{"formula": "Pb2TiSnO6", "sg": "P4/mmm", "xc": "r2SCAN+rVV10", "remark": "doubtful", "average electron effective mass [m₀]": 0.76}
{"formula": "C6 Si5 Sn1", "sg": "#156", "case": "(0001) in-plane biaxial strain of +1.5%", "xc": "GGA-PBE", "average electron effective mass [m₀]": 0.41}
{"formula": "Pb2ZrSnO6", "sg": "I4/m", "xc": "GGA-PBE", "average electron effective mass [m₀]": 0.30}
{"formula": "cubic calcium titanium oxide", "sg": "#221", "xc": "GGA-PBEsol", "average electron effective mass [m₀]": 0.53}